Simulation summary

Within HSE06//r²SCAN+rVV10, the reaction Cl(g) → Cl(surface) on silicon (100) surface, initially bare with p(2×2) buckled dimers, with 10.2 × 10¹⁴ Cl atoms/cm² adsorbed (simulation cell with a 1.18 nm² cross-section parallel to the surface) (remark: r2SCAN+rVV10 missed its lab check on metals; a rebuilt layer, which a real surface needn't reach) is found to have a mean reaction energy between zero coverage and this coverage of -3.47 eV.

The reaction HCl(g) → HCl(surface, split or whole) on Si0.5Ge0.5(100)-(2×1), with one H on each dimer atom, after adsorbing 3.3 HCl per nm² (simulation cell with a 1.23 nm² cross-section parallel to the surface) was studied in (RPA+rSE)@PBEsol//r²SCAN+rVV10 (remark: r2SCAN+rVV10 missed its lab check on metals; a rebuilt layer, which a real surface needn't reach; one random arrangement of the alloy), where its mean reaction energy between zero coverage and this coverage equals -0.88 eV.

Within HSE06//r²SCAN+rVV10, the reaction HF(g) → HF(surface, split or whole) on initially bare AlN(10-10), after adsorbing 9.7 HF per nm² (0.93 nm² cell) (remark: not checked against measurements; a rebuilt layer, which a real surface needn't reach) is found to have a mean reaction energy between zero coverage and this coverage of -2.59 eV and an interval-averaged reaction energy (coverage from 6.5/nm² to the current coverage) of -0.89 eV.

Within r²SCAN+rVV10, the reaction O(g) → O(surface) on O/Cu(111) with 6.1 O atoms nm⁻² adsorbed on the originally clean surface (simulation cell with a 0.66 nm² cross-section parallel to the surface) (remark: this method missed its lab check) is found to have a mean reaction energy between zero coverage and this coverage of -4.61 eV.

Within RPBE//r²SCAN+rVV10, the reaction O(surface) + 2 HF(g) → 2 F(surface) + H2O(g) on rearranged configuration of F-bearing a-Al2O3 after F-for-O substitution (5.4 O nm⁻², 2 F per O) (simulation cell with a 1.11 nm² cross-section parallel to the surface) (remark: not checked against measurements; a rebuilt layer, which a real surface needn't reach; one patch of a glass that a learned potential made) is found to have a mean reaction energy between zero coverage and this coverage of -0.93 eV and an interval-averaged reaction energy (coverage from 3.6/nm² to the current coverage) of -0.43 eV.

Within RPBE//r²SCAN+rVV10, the reaction 1/2 O2(g) → O(surface) on O/Al(100) with 12.6 O atoms nm⁻² adsorbed on the originally clean surface (simulation cell with a 1.27 nm² cross-section parallel to the surface) (remark: r2SCAN+rVV10 missed its lab check; a rebuilt layer, which a real surface needn't reach) is found to have a mean reaction energy between zero coverage and this coverage of -4.29 eV and an interval-averaged reaction energy (coverage from 9.4/nm² to the current coverage) of -4.44 eV.

Within r²SCAN+rVV10, the reaction S(g) → S(surface) on S/Ru(0001) with 4.0 S atoms nm⁻² adsorbed on the originally clean surface (simulation cell with a 0.76 nm² cross-section parallel to the surface) (remark: this method missed its lab check) is found to have a mean reaction energy between zero coverage and this coverage of -6.10 eV.

Within rev-vdW-DF2//r²SCAN+rVV10, the reaction F(g) → F(surface) on initially bare CoSi2(111), ending in a Si-Co-Si trilayer, after adsorbing 24.6 F per nm² (simulation cell with a 1.10 nm² cross-section parallel to the surface) (remark: not checked against measurements; a rebuilt layer, which a real surface needn't reach) is found to have a mean reaction energy between zero coverage and this coverage of -5.01 eV.

The reaction O(surface) + 1/2 S2(g) → S(surface) + 1/2 O2(g) on HfO2(-111) (monoclinic, initially bare) after O → S substitution at 6.9 nm⁻² (simulation cell with a 1.31 nm² cross-section parallel to the surface) was studied in HSE06//r²SCAN+rVV10 (remark: not checked against measurements; a rebuilt layer, which a real surface needn't reach), where its mean reaction energy between zero coverage and this coverage equals 1.90 eV.

The reaction Cl(g) → Cl(surface) on TiN(111), with a full layer of O in the places of the next N, after adsorbing 12.9 Cl per nm² (simulation cell with a 0.93 nm² cross-section parallel to the surface) was studied in r²SCAN+rVV10 (remark: not checked against measurements; a rebuilt layer, which a real surface needn't reach), where its mean reaction energy between zero coverage and this coverage equals -2.70 eV.

The reaction N(surface) + 3 HF(g) → 3 F(surface) + NH3(g) on rearranged form of bare β-Si3N4(0001), after replacing 2.0 N per nm² by 3 F each (1.50 nm² cell) was studied in rev-vdW-DF2//r²SCAN+rVV10 (remark: not checked against measurements; a rebuilt layer, which a real surface needn't reach; its edge-sharing tetrahedra may be unusually reactive), where its mean reaction energy between zero coverage and this coverage equals -8.42 eV and its interval-averaged reaction energy (coverage from 1.3/nm² to the current coverage) equals -9.19 eV.

Within rev-vdW-DF2//r²SCAN+rVV10, the reaction OH(surface) + 1/2 Cl2(g) → Cl(surface) + 1/2 O2(g) + 1/2 H2(g) on hydroxylated β-Ga2O3(010) (initially 5.8 terminal and 5.8 bridging OH/nm²) with 5.8 OH/nm² replaced by Cl (simulation cell with a 1.37 nm² cross-section parallel to the surface) (remark: not checked against measurements) is found to have a mean reaction energy between zero coverage and this coverage of 1.22 eV.

The reaction H(g) → H(surface) on initially bare amorphous InGaZnO4, after adsorbing 5.2 H per nm² (1.16 nm² cell) was studied in r²SCAN+rVV10 (remark: not checked against measurements; a rebuilt layer, which a real surface needn't reach; one patch of a glass that a learned potential made), where its mean reaction energy between zero coverage and this coverage equals -2.96 eV.

The reaction F(g) → F(surface) on F/Mo(100) with 5.1 F atoms nm⁻² adsorbed on the originally clean surface (simulation cell with a 0.79 nm² cross-section parallel to the surface) was studied in RPBE//r²SCAN+rVV10 (remark: r2SCAN+rVV10 missed its lab check; r2SCAN+rVV10's magnetism here may be an artefact), where its mean reaction energy between zero coverage and this coverage equals -4.98 eV.

The reaction 1/2 Cl2(g) → Cl(surface) on Ir(111), with a quarter layer of O in fcc hollows (2×2), after adsorbing 3.9 Cl per nm² (simulation cell with a 1.02 nm² cross-section parallel to the surface) was studied in r²SCAN+rVV10 (remark: this method missed its lab check), where its mean reaction energy between zero coverage and this coverage equals -1.73 eV.

The reaction HCl(g) → Cl(surface) + 1/2 H2(g) on Cl-covered RuAl(110) at a coverage of 4.0 Cl atoms/nm², starting from the clean surface (simulation cell with a 1.00 nm² cross-section parallel to the surface) was studied in r²SCAN+rVV10 (remark: this method missed its lab check; r2SCAN+rVV10's magnetism here may be an artefact), where its mean reaction energy between zero coverage and this coverage equals -1.60 eV.

Within r²SCAN+rVV10, the reaction OH(surface) + HF(g) → F(surface) + H2O(g) on hydroxylated anatase TiO2(001), with 4.7 terminal OH per nm², after replacing 0.8 OH per nm² by F (simulation cell with a 1.28 nm² cross-section parallel to the surface) (remark: not checked against measurements) is found to have a mean reaction energy between zero coverage and this coverage of -0.47 eV.

The reaction 1/2 S2(g) → S(surface) on S/Ni(111) with 19.2 S atoms nm⁻² adsorbed on the originally clean surface (simulation cell with a 0.62 nm² cross-section parallel to the surface) was studied in RPBE//r²SCAN+rVV10 (remark: r2SCAN+rVV10 missed its lab check; a rebuilt layer, which a real surface needn't reach; its electronic state is in doubt), where its mean reaction energy between zero coverage and this coverage equals -1.32 eV and its interval-averaged reaction energy (coverage from 14.4/nm² to the current coverage) equals -1.08 eV.

The reaction 1/2 Cl2(g) → Cl(surface) on Cl/Pt(110) with 18.4 Cl atoms nm⁻² adsorbed on the originally clean surface (simulation cell with a 0.87 nm² cross-section parallel to the surface) was studied in r²SCAN+rVV10 (remark: this method missed its lab check; a rebuilt layer, which a real surface needn't reach; its electronic state is in doubt; r2SCAN+rVV10's magnetism here may be an artefact), where its mean reaction energy between zero coverage and this coverage equals -1.27 eV and its interval-averaged reaction energy (coverage from 13.8/nm² to the current coverage) equals -0.81 eV.

Within r²SCAN+rVV10, the reaction O(surface) + 2 HF(g) → 2 F(surface) + H2O(g) on fluorinated wurtzite-type ZnO(0001) terminated by 5.6 bridge-bonded F per nm², following 1:2 O-to-F exchange of 0.9 O per nm² (simulation cell with a 1.08 nm² cross-section parallel to the surface) (remark: not checked against measurements; a rebuilt layer, which a real surface needn't reach; the polar slab has an unscreened field) is found to have a mean reaction energy between zero coverage and this coverage of -1.96 eV.

The reaction HCl(g) → HCl(surface, split or whole) on rearranged configuration of a-SiO2 with surface OH after HCl adsorption at 5.5 molecules/nm² (simulation cell with a 1.45 nm² cross-section parallel to the surface) was studied in RPBE//r²SCAN+rVV10 (remark: not checked against measurements; a rebuilt layer, which a real surface needn't reach; one patch of a glass that a learned potential made), where its mean reaction energy between zero coverage and this coverage equals -0.05 eV and its interval-averaged reaction energy (coverage from 4.1/nm² to the current coverage) equals 0.30 eV.

The reaction OH(surface) + 1/2 Cl2(g) → Cl(surface) + 1/2 O2(g) + 1/2 H2(g) on reconstructed hydroxylated (0001) surface of hexagonal La2O3 with 0.8 of its OH groups per nm² replaced by chlorine (simulation cell with a 1.20 nm² cross-section parallel to the surface) was studied in r²SCAN+rVV10 (remark: not checked against measurements), where its mean reaction energy between zero coverage and this coverage equals 0.07 eV.

Within RPBE//r²SCAN+rVV10, the reaction N(surface) + 3/2 Cl2(g) → 3 Cl(surface) + 1/2 N2(g) on GaN(10-10), initially unterminated, after 2.0 N/nm² were exchanged for 3 Cl each (simulation cell with a 0.99 nm² cross-section parallel to the surface) (remark: not checked against measurements) is found to have a mean reaction energy between zero coverage and this coverage of -5.07 eV.

The reaction 1/2 F2(g) → F(surface) on initially clean NiSi(010) (Pnma setting, b the shortest axis) after adsorption of 0.9 F/nm² (simulation cell with a 1.13 nm² cross-section parallel to the surface) was studied in r²SCAN+rVV10 (remark: not checked against measurements; a rebuilt layer, which a real surface needn't reach; the starting surface has a lower form), where its mean reaction energy between zero coverage and this coverage equals -4.71 eV.